At the r²SCAN+rVV10 level, the reaction SiH4(g) + H* → SiH3* + H2(g) (exchange with a surface group; the molecule's H atom bonds to the surface group's H atom, and the rest of the molecule stays on the surface) at a surface P atom on H:InP(001)-2×2 (one H per dimer, 1.39 nm² cell) shows a R(H-H) in the transition-state geometry, new bond of 0.92 Å, a TS bond length of the Si–H bond that is cleaved of 1.84 Å, a TS bond length of the P–H bond that is cleaved of 1.86 Å and a lower bound on ν_imag at the transition state of 503 1/cm.